We ran r2SCAN-D4//ωB97X-D3(BJ) on the gas-phase formation of SiBrI3 and HBr from SiBr2I2 and HI by protonolysis (remark: the same calculation in ωB97M-V missed its lab check on activation energies) and found that its activation enthalpy at 298 K relative to the separated reactants on the singlet surface is 152.7 kJ mol⁻¹.
We ran DFT-HSE06 on the Er_Zn defect in zinc-blende ZnSe in #216 (remark: this method missed its lab check) and found that its most positive stable charge is 1 e and its lowest stable defect charge state is 0.00 e.
We ran RPBE on the C_i–V_Al complex in Al5W in #182 (V_Al on Wyckoff 6g) (remark: not checked against measurements) and found that its relative formation energy of C (most stable site = 0) under extreme Al-rich conditions, at which a native defect forms at no energy cost is 0.97 eV, its relative formation energy of C (most stable site = 0) under extreme W-rich conditions, at which a native defect forms at no energy cost is 0.49 eV and its formation energy relative to the most stable C site, at the midpoint of the chemical potential range is 0.73 eV.
When the Re_Ga defect in CuAu-I ordered In0.5Ga0.5As (net spin moment: 1 μB for charge +1, 0 μB for charge 0) is calculated with HISS (remark: such barriers missed their lab check, and real ones can be far lower), the classical electron capture barrier at charge +1 from the configuration coordinate diagram is 0.38 eV, the Marcus barrier for electron capture in charge state +1 is 0.41 eV, the classical hole capture barrier at charge 0 from the configuration coordinate diagram is 0.57 eV and the hole capture barrier from Marcus theory (initial charge state 0) is 0.51 eV.
When nitrogen replacing germanium at the Shockley partial of 90° character in Ge in #227 (Burgers vector 1/6⟨112⟩, line along ⟨110⟩, glide plane (111), core structure: glide set, with the double-period reconstruction, one defect per 16.1 Å of line) is calculated with DFT-r2SCAN (remark: this method missed its lab check in Si), the E_b to the dislocation (q = -1, E_b > 0 attractive) is 1.28 eV, the E_b to the dislocation (q = +1, E_b > 0 attractive) is 1.02 eV and the E_b to the dislocation (q = 0, E_b > 0 attractive) is 1.03 eV.
When Co solute in Ni3Si in #221 (Δμ_i ≤ 0 and vacancy E_f ≥ 0 as the only bounds on the rich limits, no limits from other compounds) is calculated with optB86b-vdW on r2SCAN geometries (remark: not checked against measurements), the activation energy for interstitial diffusion at equilibrium under Ni-rich conditions, referenced to the most stable site is 3.57 eV and the activation energy for interstitial diffusion at equilibrium under Si-rich conditions, referenced to the most stable site is 4.17 eV.
When a Cl atom (in Cl3Hf; bonded to Hf; accepting an H bond from O; one of 2 alike) of reacted HfCl4 (split into Cl3Hf (on In and O) and Cl (on In)) on hydroxylated bixbyite In2O3(111), with 3.4 bridging OH per nm² (coverage 0.56 per nm²) is calculated with HSE06 ΔSCF on r2SCAN+rVV10 geometries (remark: its lab check passed, but had no case like this; other products may be lower), the Cl 2p3/2 core ionization energy (relative to the vacuum level of the surface with no adsorbate, calibrated using one experimental peak) is 202.67 eV.
We ran r2SCAN ΔSCF on the Au_Zr defect in monoclinic ZrO2 (charge +1, atom: O with 1 Au at 1.98 Å and 2 Zr at 2.12 to 2.15 Å, 2.0 Å from the defect) (remark: such values missed their lab check) and found that its O 1s core-level shift relative to the same site in the perfect crystal is 0.97 eV, its O 1s core-level shift with respect to the site-averaged pristine bulk value is 0.74 eV, its initial-state contribution to the O 1s core-level shift relative to the same site in the perfect crystal is 1.54 eV and its final-state relaxation contribution to the O 1s BE shift from the perfect-lattice value at the same site is -0.57 eV.
When the P_Si–V_N complex in beta-Si3N4 (at the N site with 3 Si neighbors (average distance 1.74 Å), spin moment 0 μB in the +2 charge state and 1 μB in the +1 charge state) is calculated with DD-r2SCAN (remark: one charge is never the lowest (negative U); such values missed their lab check), the lattice relaxation energy in charge state +2, starting from the relaxed structure of charge state +1 is 1.96 eV and the lattice relaxation energy in charge state +1, starting from the relaxed structure of charge state +2 is 1.02 eV.
We ran rev-vdW-DF2 on SiH3SiH2SiH2* on Si-terminated CoSi2(111) precovered by PF3* at 1.8 nm⁻² (slab cell with a surface area of 1.12 nm²) (remark: this method missed its lab check on clean surfaces; a pose with a barely broken bond is lower; an adsorbed state may be short-lived) and found that its coverage-induced change in adsorption energy from the clean surface (positive if weaker) is 0.06 eV.
We ran RPBE//rev-vdW-DF2 on the dissociation of adsorbed SiF2I into adsorbed SiFI and F on Mo/Si-terminated tetragonal MoSi2(110) and found that its E_TS − E_IS, with the adsorbed reactant as initial state is 1.02 eV.
We ran r2SCAN on HSE06 geometries on the Fe_Ga–N_i complex in wurtzite GaN in #186 (charge -1, spin 3/2, about Cs symmetry, nucleus: Ga with 4 N at 1.86 to 1.94 Å, 3.35 Å from the atom with the most spin, mean of 2 alike) (remark: the isotropic part lacks core polarization; in a test radical the isotropic part was over 25% off the all-electron value) and found that its isotropic hyperfine parameter a(⁶⁹Ga) is 23.1 MHz and its ⁶⁹Ga anisotropic hyperfine parameter b (A∥ = a + 2b) is 1.31 MHz.